Simulation summary

amorphous SiO2 surface with 4.1 OH nm⁻², etch step (*O)3SiF + HF(g) → (*O)2SiF2 + *OH (HF breaking the Si-O back bond), Si site, starting bonds (Å): F 1.58, O 1.60, O 1.61, O 1.63, cell 1.45 nm² | ωB97M-V//r²SCAN+rVV10 (remark: not checked against measurements; one patch of a glass that a learned potential made; one site of one small amorphous model; the reference surface relaxed to a lower form; the surface is metastable, as it has a lower form) | adsorption energy E_ads prior to reaction, with negative values for exothermic adsorption: -0.44 eV | energy change from the separated reactants to the product: -1.32 eV
WF6 adsorbate on a bare m-ZrO2(-111) slab, undissociated, 0.75 molecules/nm² | r²SCAN+rVV10 (remark: at best metastable, as a reacted form is lower in r2SCAN+rVV10) | net Bader charge of the adsorbate: -0.41 e | change in vacuum level on adsorption: 0.55 eV
In-Zn-O in the amorphous phase (In:Zn at. ratio 5:1), O atom (bonded to 3 In; 3.54 Å from the defect) at interstitial H (charge -1; as H on metal; nearest metals In at 2.0 Å, In at 2.0 Å, In at 2.7 Å, In at 3.1 Å and In at 3.2 Å) | DFT-r2SCAN (remark: not checked against measurements; a learned potential made the glass; usually not the lowest form at this charge; includes a lasting rearrangement of the glass; without the cell's charged background, about 0.2 eV higher per unit of positive charge; with the core hole its sign may differ) | initial-state O 1s core-level binding energy shift relative to the O average in the defect-free film: -0.14 eV | O 1s binding energy shift without final-state effects, relative to the same atom in the absence of the defect: 0.21 eV
the aqueous conversion of [Zr(CHO2)(OH)3(H2O)2] (distorted octahedral, singlet, ligand bound by 1 carboxyl O) to [Zr(CHO2)(OH)3(H2O)3] (pentagonal bipyramidal, singlet, ligand bound by 1 carboxyl O), balanced by liquid water; ligand, in any protonation state: formate | r²SCAN-D4/SMD//B3LYP-D4 with no outer waters (remark: not checked against measurements) | Gibbs energy change under standard-state conditions at 25 °C: 28.5 kJ/mol
InP (110) surface, bare before adsorption, with 8.2 × 10¹⁴ F atoms/cm² adsorbed, surface unit cell of 1.47 nm² | r²SCAN+rVV10 (remark: a rebuilt layer, which a real surface needn't reach; from a provisional projection) | average F–In ICOHP of added F bonded to 2 In: -3.31 eV | ICOBI_avg (F–In) for added F with 2 F–In bonds: 0.34
NH3* + Cl* -> NH2* + HCl* on W (110) | optB88-vdW//rev-vdW-DF2 (remark: not checked against measurements) | ΔrE for separately adsorbed species: 1.48 eV
β-Si3N4(0001) with 6.0 OH and 6.0 NH per nm², reaction OH* + AcOH → OAc* + H2O (AcOH = acetic acid), 1.50 nm² cell, gas at 10 Pa | transition-state theory on HSE06-D3(BJ)//r²SCAN+rVV10 (remark: r2SCAN+rVV10 missed its lab check on sticking probabilities; the slab has a lower form) | log10 of net reaction events per site per second at 150 °C, disregarding competing reactions: -13.2 | log10 of net reaction events per site per second at 250 °C, disregarding competing reactions: -10.9 | log10 of net reaction events per site per second at 350 °C, disregarding competing reactions: -9.3 | log10 of net reaction events per site per second at 450 °C, disregarding competing reactions: -8.1
tetragonal (P42/nmc) ZrO2 with Mn on 9.38% of the cation sites and compensating vacancies on 4.69% of the O sites, stress-free, one quasi-random Zr29Mn3O61 cell | r²SCAN+rVV10 (remark: an electronic state is unsure) | mean atomic charge of Mn from Bader analysis: 1.53 e | mean atomic charge of Zr from Bader analysis: 2.69 e | mean atomic charge of O from Bader analysis: -1.35 e
a-TiO2 with a surface OH coverage of 4.1 per nm², reaction [C4H10O3P]H* + HfCl4 → [C4H10O3P]HfCl3* + HCl at a full inhibitor layer of butylphosphonic acid (bound by BuPO3H2 + OH* → PC4H10O3* + H2O; 3.4 per nm²), less one molecule per cell,, 1.46 nm² surface unit cell | r²SCAN+rVV10 (remark: not checked against measurements; one patch of a glass that a learned potential made; the reference layer relaxed to a lower form; the separated products may be too high) | ΔE_rxn (separated reactants → separated products): -0.84 eV
hydroxylated α-Al2O3(0001), with 15.3 bridging OH per nm², reaction O-SiMe3* + AlMe3 → O-AlMe2* + SiMe4 (inhibitor's displacement; following O-H* + SiMe3(NMe2) → O-SiMe3* + HNMe2; the grafted Si is bonded to one O of the surface), 1.37 nm² cell | rev-vdW-DF2//r²SCAN+rVV10 (remark: not checked against measurements) | E_ads of the unreacted molecule (negative = bound): -0.47 eV | overall reaction energy at the best site found, separated reactants to separated products: -1.34 eV
AlPt (P2_13), free-standing 0.95 nm diameter [110] nanowire, modeled as a periodic Al17Pt17 cell of 34 atoms | RPBE on rescaled r²SCAN geometries (remark: partly reconstructed from the ideal cut) | electronic density of states at the Fermi energy, N(EF): 0.256 states/(eV atom)
pair of neutral Be and Sr atoms in vacuum, energies in the center-of-mass system, classical scattering by the repulsive branch of the lowest state identified | scalar-relativistic PBE0 (remark: not checked against measurements) | transport cross-section σtr at E = 100 eV: 2.42 Å² | transport cross-section σtr at E = 300 eV: 1.22 Å² | transport cross-section σtr at E = 1000 eV: 0.516 Å² | transport cross-section σtr at E = 3000 eV: 0.199 Å²
gaseous RhH(acac)Cl, acac: acetylacetonate | ωB97X-D3(BJ) | dipole moment μ: 6.90 D
non-crystalline In–Ga–Zn oxide with [In]:[Ga]:[Zn] = 3:2:1, H atom (neighbours In at 2.45 Å (which has 4 O); nearest O at 2.40 and 2.61 Å; H at 0.766 Å) at an O vacancy holding two H (charge +1; as H2; the missing O was bonded to 2 In, 1 Ga and 1 Zn; nearest metals Ga at 2.0 Å, Zn at 2.6 Å, In at 2.8 Å, In at 3.1 Å and In at 3.6 Å) | DFT-r2SCAN (remark: a learned potential made the glass; it may ionize in a larger cell; this form is never the stable one in HSE06) | integrated s spin density within the atom's PAW sphere: 0.033 electrons
splitting of the silicon model compound Si(SiH3)3-SiH3 at the Si-Si bond by the F⁻ anion in water, 3 more waters included explicitly, 1 mol dm⁻³ etchant, proceeds directly with no adduct | ωB97M-V/SMD//B3LYP-D4 (remark: this method missed its lab check) | Eel(reactant complex) − Eel(separated reactants): -30.1 kJ/mol | electronic energy of the first transition state relative to the separated reactants (Si-F forms and Si-Si breaks): 69.1 kJ/mol | electronic energy change from the separated reactants to the intermediate in which the bond is broken and the central atom bears a new group: 51.8 kJ/mol | electronic energy of the second transition state relative to the separated reactants (Si-O forms and H transfer): 73.2 kJ/mol | electronic energy of the exit-channel complex relative to the separated-reactant asymptote: -53.3 kJ/mol
orthorhombic Hf0.5Zr0.5O2(100) on amorphous SiO2, O atom (bonded to 2 Hf at 2.13 to 2.22 Å and 2 Zr at 2.20 to 2.26 Å; 4.9 Å from the defect's centre; 2.4 Å into the orthorhombic Hf0.5Zr0.5O2 from the interface) at an O vacancy (charge 0; 2.1 Å into the amorphous SiO2 from the interface) in a stack | HSE06 ΔSCF (remark: atoms' shifts narrowly missed their lab check; one small model of the interface; the alloy is an ordered stand-in) | core-level O 1s binding-energy shift (relative to the mean line inside the orthorhombic Hf0.5Zr0.5O2 without the defect): 0.27 eV